Compound & Space group & Case & Functional & Result \\
\hline
LaYS$_3$ & P2$_1$/m & (010) facet, 11.9 Å thick film & HSE06 & ionization potential 5.85 eV \\
Ni3Cu7 & C2/m & (010) surface, 7.1 Å film & PBEsol & surface energy 2.12 J/m2 \\